First-principles data

Within TASK, B on Si's site near the interface of SiO2 on Si(001) (model 2) (at a depth of 0.6 Å in amorphous SiO₂ from interface 1) (remark: one site in one model; shallow levels aren't counted) is found to have a q(EF = E_VBM), Si of 1 e and a stable charge state at the Si CBM of -1 e.